Calculated properties

Formula  Space group  Case  Functional  Remark  Result
tetragonal SrMgPF  P4/nmm, No. 129  -  DD-r2SCANH  -  strong-absorption onset (α = 10 μm⁻¹) 4.365 eV; spectral reflectance at 589 nm 16.34 %; n(589 nm) 2.357; 589 nm extinction coefficient 0.000; n(193 nm) 2.145; 193 nm extinction coefficient 2.362
monoclinic AgGa2S3Br  Cm, No. 8  -  DFT (PBEsol)  -  volume per atom 23.1 Å3/atom
tetragonal Cu2PdAuSn2  P4/nmm, No. 129  2:2 superlattice  HSE06 hybrid DFT  doubtful: it includes the strain energy of another functional's geometry  formation energy per atom -0.22 eV/atom
monoclinic Zr2Fe7  C2/m, No. 12  -  PET-OMat-S (machine-learned potential)  -  G_VRH 43.89 GPa; E_VRH 120.0 GPa; ν_H 0.367; longitudinal sound velocity v_l (polycrystalline) 5.194 km/s; polycrystalline transverse sound velocity 2.378 km/s; θ_D from elastic constants 334.0 K